Compound  Space group  Case  Functional  Remark  Result
Fe3MnNi3Pt  P4mm  (110) surface, 5.5 Å thick  DFT-PBEsol  -  density of states within about 0.2 eV of the Fermi level 0.915 states/eV per atom; spin polarisation near the Fermi level -48.71 %; largest spin moment on one atom 3.830 μB
Na6CdGe2  C2/m  (010) surface, 5.2 Å film  r2SCAN+SOC  -  density of states within about 0.2 eV of the Fermi level 0.214 states/eV per atom
FeN6Ti5  C2/m  (010) surface, 4.5 Å thick  DFT-r2SCAN  not the ground state  density of states within about 0.2 eV of the Fermi level 0.427 states/eV per atom; spin polarisation near the Fermi level 29.17 %; largest spin moment on one atom 2.854 μB
InLa3Ru  -  (10-10)-oriented slab, ~13 Å thick, indexed on the ordered crystal's axes, outermost La replaced by Sc  DFT-r2SCAN  -  density of states within about 0.2 eV of the Fermi level 0.712 states/eV per atom
Fe3As  Pm-3m  (111) surface, 4.1 Å film  HSEsol  -  density of states within about 0.2 eV of the Fermi level 0.282 states/eV per atom; largest spin moment on one atom 3.161 μB
CoGe2Y  Cmcm  -  r2SCAN+rVV10  -  density of states within about 0.2 eV of the Fermi level 0.438 states/eV per atom
PRu2SiSr  I4mm  (100) surface, 8.2 Å thick  HSEsol  -  density of states within about 0.2 eV of the Fermi level 0.406 states/eV per atom
AgAu3Cu2  P4/mmm  -  BEEF-vdW  -  density of states within about 0.2 eV of the Fermi level 0.285 states/eV per atom